DFT results

formula; symmetry; case; theory; remark; result; lab value
AlNOZn; No. 26; -; DD-RSH-CAM with spin-orbit coupling; -; theoretical bandgap energy 4.46 eV; -
FeO3Sb; No. 62; -; r²SCAN+U; -; weak magnetisation μ0M 8.5 mT; -
Co3(C2O4)(SeO3)2; C2/m; -; r²SCAN+U; -; incompressibility 73 GPa; -
ZrPt8; I4/mmm; temperature: 300; Boltzmann equation in r²SCAN; "without scattering by electrons; metallic, and in good metals electrons carry most of the heat; the lattice part leaves out scattering by electrons, so may be too high"; "directionally averaged lattice thermal conductivity κ_L at room temperature from the r2SCAN phonon BTE 5.30 W/(m K); smallest eigenvalue of the κ_L tensor at room temperature (r2SCAN-BTE) 4.88 W/(m K); ratio of largest to smallest principal lattice thermal conductivity at room temperature from the phonon Boltzmann equation at the r²SCAN level 1.25"; -
CuMn2O4; I41/amd; (110) surface; r²SCAN; -; E_surf 0.56 J m⁻²; -
AlSbTeZn; No. 31; -; r²SCAN; -; mean atomic volume 29.0 Å³ per atom; -
GaMn3; No. 225; -; r²SCAN; -; "density 6.67 g/cm³; energy relative to competing phases 15 meV atom⁻¹; E_coh 3.29 eV atom⁻¹; density of states at the Fermi energy 0.58 per eV per atom"; GaMn3 (tetragonal, I4/mmm): density 7184 kg/m³ (300 K, from X-ray cell)
FeGaMgO4; No. 74; start: r²SCAN; G0W0 from r²SCAN; -; "r2SCAN+G0W0 band gap 3.34 eV; G0W0/r2SCAN lowest spin-allowed direct bandgap 3.34 eV; exchange splitting of the conduction band minimum from G0W0 on top of r2SCAN 0.00 eV; spin splitting ΔE_VBM (G₀W₀/r²SCAN) 0.00 eV"; -